DFT results

* cubic cesium thallium silver fluoride (Cs$_4$TlAg$_3$F$_{12}$) (Im$\bar{3}$m, No. 229): r²SCAN E$_f$ -2.20 eV per atom
* SrCaMg6 (Amm2): r²SCAN (remark: elastically unstable) C$_{44}$ -1.2 GPa, C$_{55}$ 16.4 GPa, C$_{66}$ 22.3 GPa
* tetragonal calcium platinum germanide (CaPtGe$_3$) (I4mm, No. 107): r²SCAN modulus of elasticity in shear 28.3 GPa, Young modulus 77.0 GPa, Poisson's ratio ν 0.36, volumetric mass density 7.60 g cm⁻³, bulk modulus 92.4 GPa, Ranganathan–Ostoja-Starzewski anisotropy index 0.08
* K3TiBr6 (P21/c): r2SCAN+U+rVV10 electron DOS mass m$_{de}$ 7.1 m0, CB effective density of states at room temperature 4.7e+20 cm⁻³, energy offset of the next same-spin conduction band 0.00 eV, absolute energy difference between the majority- and minority-spin conduction band edges 0.68 eV, hole effective mass m$_h$* 15 m0, effective hole mass for density of states calculations 9.8 m0